Computed values

With r2SCAN+U+rVV10, we obtain for AgBr₈Fe₂Rb (P3̄, #147) an energy above hull of 9 meV/atom and a density of 4.23 g/cm³.
With r2SCAN+rVV10, we obtain for Ag₄Sb₄Sr₃ (Immm, #71) a mean interband ε2 from 800 to 2500 nm of 5.9.
Calculations on Sc6C2O3N (C2/m) with r2SCAN yield a permittivity at 633 nm (ε1) of 6.2 and a permittivity at 633 nm (ε2) of 2.0.
Calculations on Ag₃Pt₇ (Amm2, #38) with r2SCAN yield a unscreened plasma energy of free electrons of 3.96 eV, a least unscreened plasma energy over polarisations of 2.96 eV, a plasmonic quality −ε1/ε2 at 633 nm of 0.75, a sunlight absorbed by an opaque piece of 26 %, a daylight through a 10 nm film of 20 % and a width of hyperbolic range of 0.00 eV.
With r2SCAN, we obtain for KBa4B3N6 (Im-3m) a volume of 19 Å³/atom.
With r2SCAN+rVV10, we obtain for Br₈RaSr₃ (I4/mmm, #139) a mean Bader charge (Ra) of 1.60 e, a mean Bader charge (Sr) of 1.63 e and a mean Bader charge (Br) of -0.81 e.
Calculations on Na3LaPu2Te6 (C2/m) with r2SCAN+rVV10 yield an other spins edge below the valence band top of 0.79 eV and an other spins edge above the conduction band bottom of 0.97 eV.
Calculations on Sr2GaZrS5 (Cmc21) with r2SCAN yield a log moment slope with log volume of 2.34 and a hydrostatic bulk modulus of 51.5 GPa.
Calculations on Al₃RuY₈ (P6₃mc, #186) with r2SCAN yield an energy of formation of -0.4 eV/atom.
Calculations on V₂W₅ (C2/m, #12) with r2SCAN yield an absorption of a small sphere in water (400 to 700 nm) of 11 μm²/μm³ and an absorption of a small sphere in water (700 to 1350 nm) of 4.3 μm²/μm³.
Calculations on Mg₄S₆Sn (Cc, #9) with r2SCAN yield a nearest neighbours (Sn–S) of 2.34 Å and a nearest neighbours (Mg–S) of 2.45 Å.
Calculations on Ir₃K₂NpO₁₂ (R3̄m, #166) with r2SCAN yield a states at the Fermi level per eV per atom of its element (Np 6d) of 0.018, a states at the Fermi level per eV per atom of its element (Np 5f) of 0.13, a states at the Fermi level per eV per atom of its element (Ir 5d) of 0.66 and a states at the Fermi level per eV per atom of its element (O 2p) of 0.16.
With r2SCAN+rVV10, we obtain for GeRb₂Te₄U (P2/m, #10) a mean Bader basin volume (Rb) of 30.0 Å³, a mean Bader basin volume (U) of 23.2 Å³, a mean Bader basin volume (Ge) of 21.2 Å³ and a mean Bader basin volume (Te) of 46.8 Å³.
With r2SCAN, we obtain for Ru₃Ti₄W (P4/mmm, #123) (remark: metallic, and in good metals electrons carry most of the heat) an electronic thermal conductivity by Wiedemann Franz at 300 K (PBEsol) of 67 W/(m K), a bulk over shear modulus of 2.18, a longitudinal sound speed of 6.13 km/s, a transverse sound speed of 3.27 km/s, a mean sound speed of 3.65 km/s, a Debye temperature of 443 K and a minimum lattice thermal conductivity of 1.2 W/(m K).
With r2SCAN, we obtain for Sc6Zn23Ge (Fm-3m) a volume of 16 Å³/atom.
Calculations on CoCuSnTi (F4̄3m, #216) with r2SCAN yield a sizes of spin moments (with spin-orbit coupling, Co) of 0.88 μB.